Formula; Symmetry; Case; measured; Functional; Electron affinity [eV]
ordered Sn0.5Ge0.5(11-20); R-3m; 8.8 Å thick hydrogen-passivated film; -; BLYP; 4.21
CsCl; -; (001) thin film, around 14 angstroms thick, outermost cesium swapped out for silver; -; optB88-vdW; 5.14
tiemannite (HgSe); -; (110) surface, 8.8-Å-thick slab; -; HSE06 hybrid DFT; 4.49
InSbTe3; -; freestanding sheet; -; r2SCAN meta-GGA; 5.03
MgSbSe3; -; freestanding sheet; -; PBE0@PBE; 4.38
ordered CdS0.5Se0.5(11-20); P3m1; 4.3-Å-thick slab; -; HSE06+D3(BJ); 3.46
zincblende ZnTe(110); -; 8.7-Å-thick slab; ZnTe (zincblende, F-43m): electron affinity = 3.53 eV; WC; 3.50
AlGa2As3(11-20); P3m1; 6.1-Å-thick slab; -; DFT (PBEsol); 4.87